Calculated properties

B3-type AlN with cation-site occupancies of 8.33% Li and 8.33% P (stress-free, one quasi-random Al40Li4P4N48 cell) was studied in PBEsol (remark: not checked against measurements), where its a equals 4.359 Å. Within r2SCAN+rVV10, silicon (100) surface, initially bare with p(2×2) buckled dimers, with 1.7 × 10¹⁴ S atoms/cm² adsorbed (1.18 nm² cell) is found to have a mean Bader charge before modification of surface Si bonded to 1 S of the added atoms of -0.01 e, an avg. Bader partial charge, surface Si carrying 1 added S, after modification of 0.47 e, a mean d(Si–Si) of intact back bonds, pre-modification, surface Si receiving 1 added S of 2.352 Å and a final mean length of surviving Si–Si back bonds at surface Si coordinated by 1 added S of 2.328 Å. (001)-oriented polar orthorhombic HfO2 (space group Pca2_1) between short-circuited (110)-oriented molybdenum electrodes (8 cation planes thick, bcc Mo strained to fit the film, abrupt single-domain model, polarization counted from cubic fluorite, with 1/2 O added for each outermost cation at its top interface, polarized toward the top interface) was studied in RPBE on r2SCAN+rVV10 geometries (remark: not checked against measurements), where its Φ_n(top interface) − Φ_n(stoichiometric top interface) equals -0.66 eV. The N–H complex (N_As–H_i) in zinc-blende gallium monoarsenide (charge 0, spin 1/2, about C3v symmetry, nucleus: As with 4 Ga at 2.45 Å, 6.08 Å from the atom with the most spin, mean of 3 alike) was studied in HSE06 (remark: the isotropic part lacks core polarization; in a test radical the isotropic part was over 25% off the all-electron value), where its principal HFCC A(⁷⁵As), smallest in magnitude equals 47.9 MHz, its arsenic-75 hyperfine tensor eigenvalue with the middle absolute value equals 49.0 MHz and its ⁷⁵As hyperfine principal component A_zz (largest in magnitude) equals 66.7 MHz. An In atom (bonded to 4 O and 1 H; to 6 O without the defect; 2.00 Å from the defect) at interstitial H (charge -1; as H on metal; nearest metals In at 1.8 Å, In at 2.0 Å, Ga at 2.4 Å, Ga at 3.3 Å and Ga at 3.6 Å) in amorphous In-Ga-O with In:Ga = 2:1 was studied in r2SCAN (remark: not checked against measurements; a learned potential made the glass; usually not the lowest form at this charge; without the cell's charged background, about 0.2 eV higher per unit of positive charge; with the core hole its sign may differ), where its In 1s XPS binding energy shift (initial-state approximation) referenced to the mean of all In sites in the defect-free film equals 0.38 eV and its defect-induced initial-state shift in the In 1s binding energy of the same atom equals 0.16 eV. The recoil ejection of NH from the surface of GaN(10-10) with one OH on each top Ga and one H on each top N (kick along the outward normal to the group NH as a whole, which has 3 N-Ga bonds to the surface and whose N lies 2.22 Å below the highest atom, 0.99 nm² cell at 0 K) was studied in r2SCAN (remark: not checked against measurements), where its unrelaxed removal energy of neutral NH (all atoms fixed) equals 6.57 eV. Within r2SCAN, an O atom (bonded to 3 Ga; 3.96 Å from the defect) at an O vacancy (charge +2; the missing O was bonded to 2 Ga and 2 Zn; nearest metals Ga at 2.1 Å, Zn at 2.2 Å, Ga at 2.4 Å, Ga at 3.5 Å and Zn at 3.5 Å) in amorphous Ga-Zn-O with Ga:Zn = 2:1 (remark: such values missed their lab check; a learned potential made the glass; includes a lasting rearrangement of the glass) is found to have a ¹⁷O C_Q of 5.20 MHz and a quadrupolar asymmetry parameter η_Q of 0.52. gaseous BCl(OH2) (name: aquachloroboron) was studied in binary-encounter-Bethe (BEB) theory on G0W0 levels//ωB97X-D3(BJ) (remark: not checked against measurements), where its σ_ion (total, electron impact, 12 eV) equals 0.185 Å², its σ_ion (total, electron impact, 15 eV) equals 0.859 Å², its σ_ion (total, electron impact, 20 eV) equals 2.55 Å², its σ_ion (total, electron impact, 30 eV) equals 5.03 Å², its σ_ion (total, electron impact, 50 eV) equals 7.13 Å² and its σ_ion (total, electron impact, 70 eV) equals 7.61 Å². Within HSE06 on r2SCAN geometries, an O atom (bonded to 1 In, 1 Ga and 2 Zn; 3.41 Å from the defect) at an O vacancy with one H 2.3 Å away (charge -1; as H on metal; the missing O was bonded to 2 In and 1 Zn; the metals nearest to the vacant site are In at 1.6 Å, In at 1.8 Å, Zn at 2.3 Å, Zn at 2.8 Å and Zn at 3.3 Å) in a-In–Ga–Zn–O with cation ratio In:Ga:Zn = 2:1:2 (remark: such values missed their lab check; a learned potential made the glass; metals trap two of the electrons, and in HSE06 such forms are almost never as stable as charge +1) is found to have a ¹⁷O C_Q of -1.75 MHz. Within PBEsol on HSE06 geometries, the Ge–Mg complex (Ge_Si–Mg_Si) in low quartz (silicon(IV) oxide) (charge -1, spin 1/2, about C1 symmetry, nucleus: Ge with 4 O at 1.73 to 1.74 Å, part of the defect, 1.74 Å from the atom with the most spin) (remark: HSE06, which gave the structure, may spread the hole too far; the isotropic part lacks core polarization) is found to have an a_iso(⁷³Ge) of 14.0 MHz and an anisotropic ⁷³Ge hyperfine coupling constant b (A∥ = a + 2b) of -0.31 MHz. Co–CH3N(CH3)CH2CHN(CH3)CH3 bond cleavage in Co(CH3N(CH3)CH2CHN(CH3)CH3)Cl2*, yielding CoCl2* and CH3N(CH3)CH2CHN(CH3)CH3*, on Co(0001) was studied in RPBE//rev-vdW-DF2 (remark: this method puts whole depositions too far uphill), where its reaction energy for separately adsorbed reactants and products equals -0.75 eV. Within r2SCAN+rVV10, the band of the Hf-O stretch of O bonded to three Hf and Si (mixed with the skeletal bend at Si bonded to two Cl, two O and Si; one mode per cell) at the reacting site after the step O-H* + Si2Cl6 → O-Si(SiCl3)Cl2* + HCl (SiCl3 = trichlorosilyl) on hydroxylated m-HfO2(-111) with 2.3 terminal and 2.3 bridging OH groups per nm² (1.3 nm² cell) (remark: such values missed their lab check in r2SCAN+rVV10; the product may have lower forms; less sure, as it couples to atoms that were held) is found to have a harmonic normal-mode frequency of 452 cm-1 and a harmonic frequency with H replaced by D of 451 cm-1. the second transition state in the aqueous cleavage of the Si-O bond of Si(OH)3-OC(O)CH3 (a cluster model of deposited SiO2) by water (helped by H3PO4) (3 further explicit waters, etchant at 1 mol/L, associative path; at this point: H transfer) was studied in ωB97M-V/SMD//B3LYP-D4, where its bond order (Wiberg) of the Si–O linkage to the departing fragment equals 0.45, its IAO partial charge of the central Si equals 1.88 e and its IAO charge on the leaving O equals -0.64 e. Within r2SCAN+rVV10, polar orthorhombic (Pca21) Hf0.5Zr0.5O2 with Sn on 6.25% of the cation sites (clamped to the polar phase's (001) plane at +2% biaxial strain, in its own lowest orientation, one quasi-random Hf15Zr15Sn2O64 cell) is found to have an effective CN of O of 3.3 and an average bond distance of O to its bonded neighbors of 2.140 Å. the reaction Al(CH3)3* + Ti(CH3)Cl3* → Al(CH3)3Cl* + Ti(CH3)Cl2* on the Al-terminated Al3Ti(110) surface was studied in r2SCAN+rVV10//rev-vdW-DF2 (remark: this method puts whole depositions too far uphill; may include the slab's own magnetism), where its reaction energy for separately adsorbed reactants and products equals 0.67 eV. Ti segregated to a substitutional site at the Σ5 (310)[001] STGB in fcc Cu (one Ti atom per 0.20 nm² of boundary, pulled along its normal at 0 K with the lateral lattice held, 40-site bicrystal 3.6 Å across at its narrowest with boundaries 12 Å apart) was studied in PBEsol (remark: not checked against measurements), where its relative change in theoretical tensile strength from the clean GB equals 22.5 %. an O vacancy near the interface of SiO2 on polar 4H-SiC surfaces (0.4 Å into the amorphous SiO2 from interface 2, the C face, (000-1), of 4H-SiC against SiO2, total charge 0, reaction: Si-C + NH3 → Si-NH2 + H-C) was studied in r2SCAN (remark: one path at one site in one model; the top is that of another move than the named bonds'; a higher saddle may be missing; an end point may not be fully relaxed; only H's modes are counted, with one too many at the saddle; not checked against measurements), where its zero-point energy correction to the forward activation energy, with hydrogen equals 0.001 eV, its forward-barrier shift from zero-point motion with deuterium equals 0.000 eV, its zero-point contribution to the barrier of the back reaction with hydrogen equals 0.031 eV, its zero-point contribution to the barrier of the back reaction with deuterium equals 0.022 eV, its ΔE_ZPE (reaction, H) equals -0.031 eV and its ΔE_ZPE (reaction, D) equals -0.022 eV. Within RPBE on rescaled r2SCAN geometries, a freestanding 1.12 nm thick membrane with (111) surface orientation, made of ruthenium monoaluminide (space group Pm-3m, #221) (13 atomic layers, both faces Al-terminated, with 6.5 F atoms/nm² adsorbed in an ordered layer on the top face, 300 K, current along [10-1]) (remark: not checked against measurements) is found to have a ballistic conductance per unit width of 10.5 G₀/nm, an area-normalized ballistic conductance of 0.717 ×10¹⁵ S/m², a per-area ballistic conductance ratio (G/A)/(G/A)_bulk of 0.540, a conductivity normalised by its bulk value at the same constant τ of 0.251 and a fraction of the adsorbate-free film's ballistic conductance along the same lattice direction of 1.02. the reaction Rh(CH2CHCH2)3* + O* → Rh(CH2CHCH2)2* + CH2CHCH2O* on Rh(111) precovered with 10.2 O per nm² (1.57 nm² cell) was studied in harmonic transition-state theory on optB88-vdW//rev-vdW-DF2 (remark: the same calculation in rev-vdW-DF2 missed its lab check on clean surfaces' barriers; an adsorbed state may be short-lived; only an estimate, as no saddle converged; may be too fast, as any rise to the separated fragments isn't counted), where its log10 of the forward rate constant in site⁻¹ s⁻¹ at 200 °C and unit coverages equals 2.2, its log10 of the forward rate constant in site⁻¹ s⁻¹ at 300 °C and unit coverages equals 4.2 and its log10 of the forward rate constant in site⁻¹ s⁻¹ at 400 °C and unit coverages equals 5.6. Within r2SCAN, an O atom (bonded to 2 In and 2 Zn; 3.44 Å from the defect) at an O vacancy holding one H (charge +1; as H on metal; the missing O was bonded to 2 In and 2 Zn; nearest metals Zn at 1.9 Å, In at 2.2 Å, In at 2.3 Å, Zn at 2.7 Å and In at 3.8 Å) in amorphous In-Zn-O with In:Zn = 5:1 (remark: not checked against measurements; a learned potential made the glass; without the cell's charged background, about 0.2 eV higher per unit of positive charge; with the core hole its sign may differ) is found to have an O 1s XPS binding energy shift (initial-state approximation) referenced to the mean of all O sites in the defect-free film of 0.72 eV and a defect-induced initial-state shift in the O 1s binding energy of the same atom of 0.13 eV. Within PBE0-D3(BJ)//ωB97X-D3(BJ), the gas-phase ion-pair formation e⁻ + Sn(OH)(iPr-amd) → Sn(OH)⁻ + iPr-amd⁺ (rearranged) + e⁻ (iPr-amd: N,N'-diisopropylacetamidinato) (remark: not checked against measurements) is found to have a 0 K thermochemical threshold energy of 8.19 eV. Within LAK on r2SCAN geometries, an O atom (bonded to 1 In and 2 Ga; 2.94 Å from the defect) (the lower in coupling of 2 such) at interstitial H (charge -1; as H on metal; nearest metals Ga at 1.8 Å, In at 1.9 Å, Ga at 3.1 Å, Ga at 3.3 Å and Ga at 3.3 Å) in amorphous In-Ga-Zn oxide (In:Ga:Zn = 1:3:2) (remark: such values missed their lab check; a learned potential made the glass; usually not the lowest form at this charge; includes a lasting rearrangement of the glass) is found to have a ¹⁷O C_Q of 4.88 MHz. Within TASK, an O vacancy with added N near the interface of amorphous HfO2 on amorphous In3GaZn2O8 (0.0 Å into the amorphous HfO2 from interface 2) (remark: one site in one model; the glass itself may hold the carrier; a nearby site is lower; a lower state of another sort isn't counted; includes a wider rearrangement of the stack; the same calculation in HSE06 missed its lab check) is found to have an E(+5/+4) − E_V, with E_V of amorphous In3GaZn2O8 of 0.34 eV. a free-standing ZrO2 slab (parent phase: tetragonal P42/nmc, orientation: (101), cation layers: 6) (indexed on a 3.6 × 3.6 × 5.2 Å cell, bare, doped with 1 Be for Zr and 1 O vacancy per 45 Å² cell, dopants in the second cation layer) was studied in r2SCAN+rVV10 (remark: not checked against measurements; the doped film is only metastable), where its mean Be ECoN equals 4.0, its mean Be–ligand bond length equals 1.687 Å, its mean Bader charge q_B of beryllium equals 1.74 e, its minimum Be–oxygen vacancy separation equals 3.82 Å and its bond-vector change averaged over bonds far from the dopants equals 0.04 Å.